First-principles data

1. clean amorphous InGaZnO4, surface O atom (bonded to Ga, and to Ti of the adsorbate; 0.3 Å above the adsorbate-free surface's top heavy atom) beside reacted Ti(NMe2)4 (split into C6H18N3Ti (on O and Zn) and C2H6N (on Ga)), 0.86 nm⁻² coverage: r2SCAN ΔSCF on r2SCAN+rVV10 geometries (remark: its lab check passed, but had no case like this; one small patch, and a learned potential made the glass; other products may be lower) O 1s binding energy (referenced to the vacuum level of the adsorbate-free surface, calibrated to one measured line) 536.77 eV, O 1s BE shift from the substrate signal 0.73 eV, O 1s core-level shift excluding final-state screening, relative to the same line of the substrate 0.71 eV, final-state term of ΔE_B(O 1s) relative to the substrate peak 0.02 eV